Calculated properties

Task: estimate the BEEF-vdW result for the (110) surface of Ti3Mo2Pt (P4/mmm) (6.7 Å film) (remark: doubtful: it includes the strain energy of another functional's geometry).
Answer: E_surf 2.2 J/m^2

Task: estimate the hybrid DFT (HSE06) result for the (100) surface of Cs2SbOF5 (I4mm) (12.6 Å film).
Answer: E_surf 0.1 J/m^2

Q: What does vdW-DF-cx+SOC give for the (110) surface of TiCrIrZn (F-43m) (4.3 Å film) (remark: doubtful: it includes the strain energy of another functional's geometry)?
A: The E_surf is 2.4 J/m^2.

Q: What does DFT (r2SCAN) give for monoclinic Mo1 Ta2 (100) (C2/m, No. 12) (12.0 Å film)?
A: The E_surf is 3.2 J/m^2.

Task: estimate the DFT-PBEsol result for tetragonal Cu4 Ni4 Rh1 (001) (I4/mmm, No. 139) (5.3 Å film).
Answer: E_surf 2.4 J/m^2

Task: estimate the r2SCAN+D3(BJ)-ATM result for the (11-20) surface of Nb2GaC (R-3m) (4.7 Å film) (remark: doubtful: it includes the strain energy of another functional's geometry).
Answer: E_surf 2.6 J/m^2

Q: What does DFT (r2SCAN) give for trigonal Ba1 Bi2 O6 (10-11) (P-31m, No. 162) (3.7 Å film)?
A: The E_surf is 0.7 J/m^2.

Q: What does HSE12s give for B19 TiAu (100) (Pmma, No. 51) (13.8 Å film) (remark: doubtful: it includes the strain energy of another functional's geometry)?
A: The E_surf is 1.5 J/m^2.

Task: estimate the hybrid DFT (HSE06) result for the (11-20) surface of Co3PtNi2 (P3m1) (5.1 Å film) (remark: doubtful: it includes the strain energy of another functional's geometry).
Answer: E_surf 1.7 J/m^2

Q: What does hybrid DFT (HSE06) give for the (001) surface of Nb3MoRu (Cmcm) (9.0 Å film) (remark: doubtful: it includes the strain energy of another functional's geometry)?
A: The E_surf is 2.9 J/m^2.

Task: estimate the HSEsol result for tetragonal Ba1 Bi1 H1 Mg1 (100) (P4/nmm, No. 129) (9.4 Å film) (remark: doubtful: it includes the strain energy of another functional's geometry).
Answer: E_surf 0.6 J/m^2

Task: estimate the AM05 result for hexagonal As1 Co1 Ni1 (10-10) (P-62m, No. 189) (5.2 Å film) (remark: doubtful: it includes the strain energy of another functional's geometry).
Answer: E_surf 1.7 J/m^2

Q: What does r2SCAN+rVV10 give for the (101) surface of MgSc2Pd3 (P4/mmm) (9.3 Å film)?
A: The E_surf is 1.9 J/m^2.

Q: What does HISS give for trigonal La1 Ni2 Sc1 Si2 (11-20) (P-3m1, No. 164) (8.2 Å film) (remark: doubtful: it includes the strain energy of another functional's geometry)?
A: The E_surf is 1.7 J/m^2.

Task: estimate the MACE-MPA-0 (machine-learned potential) result for monoclinic Ba2 Pd1 Pt1 (100) (P21/m, No. 11) (11.4 Å film).
Answer: E_surf 0.5 J/m^2

Task: estimate the DFT (r2SCAN) result for monoclinic Cr1 Nb1 Te5 (010) (P21/m, No. 11) (9.3 Å film) (remark: doubtful: it includes the strain energy of another functional's geometry).
Answer: E_surf 0.6 J/m^2

Q: What does hybrid DFT (HSE06) give for the (010) surface of LaY2RhPd2Sn3 (Amm2) (6.5 Å film) (remark: doubtful: it includes the strain energy of another functional's geometry)?
A: The E_surf is 1.3 J/m^2.

Q: What does r2SCAN+D3(BJ)-ATM give for hexagonal Cu1 Si1 Y1 (11-20) (P63/mmc, No. 194) (10.2 Å film)?
A: The E_surf is 1.9 J/m^2.

Q: What does r2SCAN+rVV10 give for tetragonal Al1 Nb1 Ni2 (110) (P4/mmm, No. 123) (13.7 Å film)?
A: The E_surf is 2.4 J/m^2.

Task: estimate the hybrid DFT (HSE06) result for the (010) surface of MgTe2 (Pnnm) (17.6 Å film).
Answer: E_surf 0.3 J/m^2

Q: What does SOGGA give for monoclinic Cl6 In2 Zr1 (001) (C2/m, No. 12) (11.5 Å film) (remark: doubtful: it includes the strain energy of another functional's geometry)?
A: The E_surf is 0.0 J/m^2.

Q: What does DFT (r2SCAN) give for tetragonal Bi3 In1 Te4 (100) (I4/mmm, No. 139) (16.0 Å film)?
A: The E_surf is 0.2 J/m^2.

Task: estimate the DFT (r2SCAN) result for trigonal Ba1 P2 Pt2 Y1 (11-20) (P-3m1, No. 164) (4.1 Å film).
Answer: E_surf 1.1 J/m^2

Task: estimate the DFT-PBEsol result for monoclinic Ag3 Au2 Mg2 (100) (C2/m, No. 12) (4.4 Å film).
Answer: E_surf 1.2 J/m^2